Q: What does r2SCAN meta-GGA give for the (Vac(N) + P(N)) complex in wurtzite GaN (charge +3, Cs symmetry, atom: the defect's P, with 4 Ga as neighbours)?
A: The highest local vibrational mode (LVM) frequency with only this atom allowed to move is 476 cm^-1, the Einstein wavenumber along the intermediate principal axis (all other atoms fixed) is 392 cm^-1 and the single-atom vibrational frequency in the softest direction with all other atoms frozen is 376 cm^-1.

Task: estimate the RPBE at r2SCAN's lattice result for C(B) in BN (space group F-43m, cubic) (charge +1, Td symmetry, atom: the defect's C, with 4 N as neighbours).
Answer: highest local vibrational mode (LVM) frequency with only this atom allowed to move 943 cm^-1

Q: What does r2SCAN meta-GGA give for the (H(i) + Hf(Y)) complex in cubic Y2O3 (space group Ia-3, cubic) (charge 0, C1 symmetry, atom: the defect's H, with 4 Y and 6 O as neighbours)?
A: The highest local vibrational mode (LVM) frequency with only this atom allowed to move is 1158 cm^-1, the Einstein wavenumber along the intermediate principal axis (all other atoms fixed) is 1096 cm^-1 and the single-atom vibrational frequency in the softest direction with all other atoms frozen is 918 cm^-1.

Q: What does HSE06 at r2SCAN's lattice give for Na on Al's site in α-Al2O3 (space group R-3c) (charge -2, C3 symmetry, atom: the defect's Na, with 6 O as neighbours)?
A: The highest local vibrational mode (LVM) frequency with only this atom allowed to move is 419 cm^-1.

Task: estimate the r2SCAN meta-GGA result for the (Si(Ge) + P(Ge)) complex in α-Ge (at the measured lattice, charge +1, C3v symmetry, atom: the defect's P, with 1 Si and 3 Ge as neighbours).
Answer: highest local vibrational mode (LVM) frequency with only this atom allowed to move 313 cm^-1, Einstein wavenumber along the intermediate principal axis (all other atoms fixed) 304 cm^-1 and single-atom vibrational frequency in the softest direction with all other atoms frozen 304 cm^-1

Task: estimate the r2SCAN meta-GGA result for C on As's site next to Sn on Ga's site in zinc-blende GaAs (space group F-43m) (charge 0, C3v symmetry, atom: the defect's C, with 3 Ga and 1 Sn as neighbours).
Answer: highest local vibrational mode (LVM) frequency with only this atom allowed to move 539 cm^-1, Einstein wavenumber along the intermediate principal axis (all other atoms fixed) 539 cm^-1 and single-atom vibrational frequency in the softest direction with all other atoms frozen 530 cm^-1